First-principles data

When an unsupported (-111) nanosheet comprising 6 cationic layers of m-ZrO2 (P21/c) (unpassivated, 44 Å² cell containing 2 Sm_Zr and 1 oxygen vacancy, dopants in the second cation layer from the surface) is calculated with one-shot HSE06 on r2SCAN+rVV10 orbitals and geometries (remark: not checked against measurements; includes a move of the O vacancy to the surface), the samarium dissolution energy (bixbyite Sm2O3 in, monoclinic ZrO2 out) is 0.213 eV per Sm.